compound  space group  system  theory  hole effective mass m_h* harmonically averaged over directions [mₑ]  E_strained − E_unstrained [meV/atom]  uniaxial stress σ (positive in tension) [GPa]
NaSbO3  Cmcm  -2% uniaxial strain along [010]  GGA-PBEsol  1.400  4.259  -5.742